Computed values

## rutile SnO<sub>2</sub> in P4<sub>2</sub>/mnm, substitutional N impurity at the O site adjacent to a substitutional N impurity at the O site (N<sub>O</sub>–N<sub>O</sub>), charge -1, Cs but nearly C2h symmetry
RPBE at r2SCAN's lattice results
avg. N–Sn separation (3 Sn neighbours, N of the defect nearer to its closest Sn): 2.071 angstrom
average distance to 3 neighbouring Sn atoms from the defect N whose closest Sn is further away: 2.071 angstrom